[r²SCAN+rVV10] orthorhombic AuCsO₂ (Cmcm, #63): crystal density = 6.35 g/cc, energy relative to competing phases = -78 meV/atom, crystal binding energy relative to isolated atoms = 3.48 eV per atom
[r²SCAN] tetragonal CuAg₃S₂ (I4₁/a, #88): crystal density = 6.49 g/cc, energy relative to competing phases = 13 meV/atom, crystal binding energy relative to isolated atoms = 3.22 eV per atom; vs expt.: CuAg3S2 (jalpaite, I41/amd): density = 6.93 g/cm³
[r²SCAN] NaCu2GeTe4 (I-42m): crystal density = 5.19 g/cc, energy relative to competing phases = 81 meV/atom, crystal binding energy relative to isolated atoms = 2.97 eV per atom, Fermi-level density of states = 0.96 per eV per atom
[PBE] orthorhombic CuCaSr (Pnma, #62): crystal density = 3.28 g/cc, energy relative to competing phases = 57 meV/atom, crystal binding energy relative to isolated atoms = 2.39 eV per atom, Fermi-level density of states = 0.75 per eV per atom
[r²SCAN+U] orthorhombic FeCuLaBaO₅ (Pmmm, #47): crystal density = 6.59 g/cc, energy relative to competing phases = 34 meV/atom
[r²SCAN] CsFeF3 (Cm): crystal density = 5.05 g/cc, crystal binding energy relative to isolated atoms = 4.24 eV per atom
[PBE] triclinic CuBr₂Cl₄ (P1̄, #2): crystal density = 2.25 g/cc, crystal binding energy relative to isolated atoms = 1.97 eV per atom
[r²SCAN+rVV10] Ag2CdSe2 (P21): crystal density = 7.02 g/cc, crystal binding energy relative to isolated atoms = 2.95 eV per atom, Fermi-level density of states = 0.01 per eV per atom
[r²SCAN] rhombohedral Zn₉Ni₈Y₂ (R3̄m, #166): crystal density = 7.90 g/cc, energy relative to competing phases = 79 meV/atom, crystal binding energy relative to isolated atoms = 3.35 eV per atom, Fermi-level density of states = 0.59 per eV per atom
[r²SCAN] triclinic In₂ZnLi₂S₅ (P1̄, #2): crystal density = 4.28 g/cc, energy relative to competing phases = 109 meV/atom, crystal binding energy relative to isolated atoms = 3.41 eV per atom
[r²SCAN] Bi2Be2O5 (C2): crystal density = 7.51 g/cc, energy relative to competing phases = 313 meV/atom, crystal binding energy relative to isolated atoms = 4.65 eV per atom
[PBE] hexagonal PbTlCe (P6₃/mmc, #194): crystal density = 10.11 g/cc, energy relative to competing phases = 164 meV/atom, crystal binding energy relative to isolated atoms = 3.28 eV per atom, Fermi-level density of states = 2.75 per eV per atom